First-principles data

crystal  method  segregation energy per defect [eV]  γ$_{GB}$ [J m-2]  excess volume [Å]  RA [fΩ m²]
Σ19(331) Cu GB with S_i (site 1, supercell ×3)  r2SCAN (relaxing)  -0.868  0.572  0.634  0.5326